DFT results

compound	case	theory	remark	result
non-crystalline HfO2 with 6.7 surface OH groups per square nanometer	reaction SiMe3(NEt2) → SiMe3* + NEt2* (with one of the surface's OH pulled off it and onto the Si, so that the unit has no bond to the surface; SiMe3(NEt2) = (diethylamino)trimethylsilane), in-plane cell area 1.19 nm²	r²SCAN+rVV10	this method missed its lab check on barriers; one patch of a glass that a learned potential made	activation energy from the adsorbed state 1.57 eV; apparent activation energy relative to the separated reactants 0.46 eV
pristine TiN(100)	reaction C4H7O* + H2 → butanal + H* at a full inhibitor layer of butanal (bound by butanal → C4H7O* + ½ H2; 5.6 per nm²), in-plane cell area 1.78 nm²	r²SCAN+rVV10	this method missed its lab check on layers' densities and losses	activation energy from the adsorbed state 0.85 eV; apparent activation energy relative to the separated reactants 0.73 eV; adsorbed-product state energy with respect to the isolated reactants 0.52 eV; reaction energy from the separated reactants to the separated products 1.76 eV; desorption energy E_des of the gas-phase product 1.24 eV
α-cristobalite SiO2(101) with 4.9 single silanols per nm²	reaction O-H* + Hf(MeCp)2Me(OMe) → O-Hf(MeCp)2(OMe)* + CH4 (Hf(MeCp)2Me(OMe) = methoxo(methyl)bis(methylcyclopentadienyl)hafnium), 1.63 nm² cell	r²SCAN+rVV10	this method missed its lab check on barriers	activation energy from the adsorbed state 0.85 eV; apparent activation energy relative to the separated reactants -0.28 eV